Simulation summary

## 4H-SiC (P63mc), Re substitutional on Si (Re_Si), 4H polytype, charge 0, spin 1/2, on the hexagonal site of Si, about Cs symmetry, nucleus: Si with 4 C at 1.88 to 1.90 Å, 3.1 Å from the atom with the most spin, mean of 2 alike
r2SCAN on HSE06 geometries results
remark: a mean over unlike nuclei or directions; the isotropic part lacks core polarization
isotropic ²⁹Si hyperfine coupling a: -47.5 MHz
axial ²⁹Si hyperfine coupling b (A∥ = a + 2b): -3.87 MHz